Calculated properties

At the transition-state theory on HSE06-D3(BJ)//r2SCAN+rVV10 level, tetrakis(dimethylamido)hafnium adsorbed on a full inhibitor layer of butanethiol (bound by BuSH + OH* → C4H9S* + H2O; 5.2 per nm²), less one molecule per cell, on a-InGaZnO$_{4}$ with a surface OH coverage of 6.9 per nm² (supercell area of 1.16 nm²) (remark: not checked against measurements; one patch of a glass that a learned potential made; the slab has a lower form; with estimated vibrations) shows a base-10 logarithm of the rate constant for desorption of the intact molecule in s⁻¹ at 150 °C of 12.9.

At the PBEsol on HSE06 geometries level, N on Si's site next to Pt on Si's site in diamond cubic Si (Fd-3m) (charge 0, spin 1/2, about C1 symmetry, nucleus: Si with 1 Pt at 2.34 Å and 3 Si at 2.35 to 2.40 Å, 2.34 Å from the atom with the most spin) (remark: this charge is never the stable one; the isotropic part lacks core polarization) shows a ²⁹Si isotropic hyperfine coupling constant of -26.1 MHz and an axial component b of the ²⁹Si hyperfine tensor (A∥ = a + 2b) of -5.65 MHz.

According to r2SCAN+rVV10, the band of the rock of CH3 bonded to Si (mixed with the bend of OH bonded to Si; antisymmetric Si-C stretch of CH3 bonded to Si; the highest in wavenumber of 3 such; 11 modes per cell) on amorphous SiO$_{2}$ slab terminated with 2.1 O-Si(CH3)3 and 2.1 OH per nm² of surface (simulation cell of 1.5 nm²) (remark: one small patch, and a learned potential made the glass) has a relative contribution of the named vibration to the band of 62 %.

According to PBEsol ΔSCF on HSE06 geometries, a Si atom (bonded to 1 H at 1.47 Å and 3 Si at 2.38 to 2.43 Å; 0.8 Å into the Si from the interface) in a stack of SiO$_{2}$/Si(001) (model 4) (remark: atoms' shifts narrowly missed their lab check; one small model of the interface; the frozen core made Si's shifts 12% too large in test molecules) has a Si 2p XPS peak shift towards higher binding energy from the average position inside the elemental silicon of 0.19 eV, a Si 2p binding energy shift without final-state screening, measured from the average line inside the silicon of -0.09 eV and a Si 2p binding-energy shift due to final-state effects (reference: average line inside the silicon) of 0.28 eV.

According to CCSD(T) with measured sublimation enthalpies, the reaction Ru(CH2CHCHCH2)(CO)3(g) + 2 H2(g) → Ru(s) + 3/2 C2H4(g) + 3 CO(g) + CH4(g) has a ΔH$_{r}$ at 298 K of 0.64 eV.

According to HSE06, interstitial C in diamond-cubic Ge (Fd-3m) (in its lowest form at each charge) (remark: the spin is unsure) has a relaxation volume in charge state 0 of 12.6 Å³, a minimum dE_f/dε over defect orientations for biaxial tensile strain in the (001) plane, charge state 0 of -150 meV/%, a maximum dE_f/dε over defect orientations for biaxial tensile strain in the (001) plane, charge state 0 of 79 meV/%, a rate of change of the formation energy with uniaxial-stress tensile strain along [110], q = 0, lowest value over orientations of -78 meV/% and a strain derivative of the defect formation energy for uniaxial stress along [110] (tensile strain positive), charge state 0, maximum over defect orientations of 82 meV/%.

According to HISS, Zr on Hf's site next to a vacancy of O in monoclinic HfO2 (P21/c) (on the O site with 3 Hf neighbours at a mean 2.08 Å, net spin 0 μB at charge +2 and 1 μB at charge +1) (remark: such values missed their lab check) has a Franck–Condon energy E$_{FC}$ in final charge state +2, from the ground-state geometry of initial charge state +1 of 1.30 eV, a Huang–Rhys factor on the q = +2 potential energy surface, starting from the q = +1 structure of 39, a 1D effective phonon energy ħΩ, charge +2, +2/+1 CCD of 29 meV, a Franck–Condon energy E$_{FC}$ in final charge state +1, from the ground-state geometry of initial charge state +2 of 1.28 eV, a Huang–Rhys factor on the q = +1 potential energy surface, starting from the q = +2 structure of 38 and a 1D effective phonon energy ħΩ, charge +1, +2/+1 CCD of 29 meV.

According to rev-vdW-DF2, the reaction Mo((CH3)3CN)(N(CH3)2)2* → Mo((CH3)3CN)(N(CH3)2)* + N(CH3)2* on Si-terminated tetragonal MoSi2(112) (remark: this method puts whole depositions too far uphill) has a reaction energy for separately adsorbed reactants and products of -0.64 eV.